First-principles data

1. (110) TiCo2Mn surface [#225], slab thickness = 4.0 Å: r2SCAN (remark: doubtful: it includes the strain energy of another functional's geometry) surface energy per unit area 2.60 J/m^2
2. Mg2SSe [P3m1], (11-20) surface, 10.4 Å film: PBE surface energy per unit area 0.45 J/m^2
3. (010) Ga2AlAs2Sb surface [#8], slab thickness = 6.3 Å: PBE surface energy per unit area 0.58 J/m^2
4. (100) Cr3GeN surface [#113], slab thickness = 7.9 Å: PBE (remark: doubtful) surface energy per unit area 2.13 J/m^2
5. (11-20) PtSeTe surface [#156], slab thickness = 9.8 Å: r2SCAN (remark: doubtful: it includes the strain energy of another functional's geometry) surface energy per unit area 0.89 J/m^2
6. (10-10) CoAgSb2 surface [#164], slab thickness = 3.5 Å: SevenNet-0 (machine-learned potential) surface energy per unit area 0.63 J/m^2
7. (11-20) GeS surface [#160], slab thickness = 11.3 Å: PBEsol (remark: doubtful: the cells may differ in a second way, such as a distortion that only some of them made, so their differences needn't come from the stated change) surface energy per unit area 0.32 J/m^2
8. (11-20) TlAlSSe surface [#160], slab thickness = 3.7 Å: PBE (remark: doubtful: it includes the strain energy of another functional's geometry) surface energy per unit area -0.03 J/m^2
9. (110) HfWFe2 surface [#123], slab thickness = 4.2 Å: MACE-MPA-0 (machine-learned potential) surface energy per unit area 2.17 J/m^2
10. SiO2 [I-4], (110) surface, 6.3 Å film: r2SCAN (remark: doubtful: it includes the strain energy of another functional's geometry) surface energy per unit area 1.79 J/m^2; vs measured: SiO2 (amorphous): mean surface energy = 0.26 J/m² (296 K, total surface energy (enthalpy), heat of solution)
11. (11-20) ZrSiC2 surface [#186], slab thickness = 8.2 Å: MACE-MPA-0 (machine-learned potential) surface energy per unit area 0.66 J/m^2
12. (110) RhNiAl2 surface [#123], slab thickness = 6.3 Å: revPBE (remark: doubtful: it includes the strain energy of another functional's geometry) surface energy per unit area 1.65 J/m^2
13. (110) CoSbO4 surface [#74], slab thickness = 6.3 Å: vdW-DF surface energy per unit area 0.94 J/m^2
14. (001) Sr2CuO3 surface [#71], slab thickness = 18.8 Å: PBEsol surface energy per unit area 0.66 J/m^2
15. Ba2YNbO6 [Fm-3m], (110) surface, 11.9 Å film: PBEsol surface energy per unit area 1.27 J/m^2
16. (110) HfZrC2 surface [#123], slab thickness = 7.0 Å: PBEsol surface energy per unit area 1.93 J/m^2
17. (001) NaCl-type SrO surface, slab thickness = 15.6 Å: PBEsol (remark: doubtful: it includes the strain energy of another functional's geometry) surface energy per unit area 0.60 J/m^2
18. (110) Na3Bi surface [#225], slab thickness = 13.4 Å: LDA (remark: doubtful: it includes the strain energy of another functional's geometry) surface energy per unit area 0.48 J/m^2
19. (010) VW surface [#65], slab thickness = 4.4 Å: PBEsol surface energy per unit area 3.24 J/m^2
20. (010) WMo surface [#65], slab thickness = 8.9 Å: WC (remark: doubtful: it includes the strain energy of another functional's geometry) surface energy per unit area 3.31 J/m^2
21. antifluorite Li2Te [Fm-3m], (111) surface, 14.9 Å film: LDA (remark: doubtful: it includes the strain energy of another functional's geometry) surface energy per unit area 0.35 J/m^2
22. (111) vacancy-ordered double perovskite Cs2WCl6 surface [#225], slab thickness = 12.2 Å: PBEsol (remark: doubtful: it includes the strain energy of another functional's geometry) surface energy per unit area 0.08 J/m^2
23. (110) CsCl-type YCu surface, slab thickness = 7.3 Å: r2SCAN surface energy per unit area 1.22 J/m^2
24. (11-20) InGaAlP3 surface [#156], slab thickness = 5.9 Å: PBEsol surface energy per unit area 0.85 J/m^2
25. (100) Si3C2Ge surface [#44], slab thickness = 6.4 Å: PBEsol surface energy per unit area 1.61 J/m^2
26. (11-20) MgZnO2 surface [#156], slab thickness = 9.9 Å: PBE surface energy per unit area 1.11 J/m^2
27. RuO2 [P42/mnm], (100) surface, 6.7 Å film: SevenNet-0 (machine-learned potential) surface energy per unit area 1.43 J/m^2
28. (101) Bi2O2Se surface [#139], slab thickness = 11.1 Å: PBE (remark: doubtful: it includes the strain energy of another functional's geometry) surface energy per unit area 0.55 J/m^2
29. W2Mo5 [R-3m], (0001) surface, 6.3 Å film: PET-MAD-S 1.6 (machine-learned potential) surface energy per unit area 3.36 J/m^2
30. (110) Al2Pd3 surface [#139], slab thickness = 4.4 Å: PBE surface energy per unit area 1.26 J/m^2
31. (001) FeTi2S2Se2 surface [#12], slab thickness = 10.5 Å: PBEsol (remark: doubtful) surface energy per unit area 1.37 J/m^2
32. (010) orthorhombic NiGe surface, slab thickness = 3.4 Å: PBEsol surface energy per unit area 1.49 J/m^2